free-standing cubic (P$\bar{4}$3m) ZrO$_2$(111) slab with 5 cation layers, after adsorption of 2 H$_2$O per 45 Å² on each of the two surfaces | r2SCAN+rVV10 (remark: not checked against measurements; the film left that phase as it relaxed, and what it became depends on the search; sensitive to the arrangement of H) | mean cation–O bond length for 3-coordinate O on the lower-vacuum-level side: 2.16 Å | average Bader charge of 3-fold cation-coordinated oxygen at the lower-vacuum-level surface: -1.33 e | mean cation–O bond length for 4-coordinate O on the lower-vacuum-level side: 2.25 Å | average Bader charge of 4-fold cation-coordinated oxygen at the lower-vacuum-level surface: -1.35 e | avg. bond length of OH bound to 1 cation (lower-E$_{vac}$ face): 2.05 Å | average Bader charge q(OH) at sites with 1 nearest-neighbour cation on the face of lower vacuum level: -0.67 e
free-standing HfO$_2$ slab (parent phase: monoclinic P21/c, orientation: ($\bar{1}$11), cation layers: 5), after adsorption of 5 H$_2$O per 44 Å² on each of the two surfaces | r2SCAN+rVV10 (remark: not checked against measurements) | average metal–oxygen bond distance for surface O bonded to 3 cations: 2.12 Å | mean net Bader charge of surface O coordinated to 3 metal atoms: -1.32 e | average metal–oxygen bond distance for surface O bonded to 4 cations: 2.18 Å | mean net Bader charge of surface O coordinated to 4 metal atoms: -1.35 e | average bond length d$_{avg}$ between surface OH and its 1 coordinating cation: 2.12 Å | mean Bader charge of surface μ_1-OH: -0.69 e